Simulation summary

α-alumina (R$\bar{3}$c), complex of a Zn substitutional on Al and a C substitutional on Al (Zn$_{Al}$–C$_{Al}$), charge +3, spin 3/2, about C3 symmetry, nucleus: Al with 6 O at 1.84 to 2.00 Å, 1.86 Å from the atom with the most spin, mean of 3 alike; HSE (remark: a state with opposed spins is lower; the ground state is unsure; the isotropic part lacks core polarization); isotropic ²⁷Al HFCC -6.59 MHz; ²⁷Al anisotropic hyperfine constant b (A∥ = a + 2b) 0.43 MHz
aluminum nitride, complex of an O substitutional on N and a B substitutional on Al (O$_{N}$–B$_{Al}$), charge 0, spin 1/2, about Cs symmetry, nucleus: Al with 4 N at 1.88 to 1.93 Å and 1 B at 2.46 Å, 2.46 Å from the atom with the most spin, mean of 2 alike; r2SCAN on HSE06 geometries (remark: the isotropic part lacks core polarization); isotropic ²⁷Al HFCC -12.1 MHz; ²⁷Al anisotropic hyperfine constant b (A∥ = a + 2b) 5.53 MHz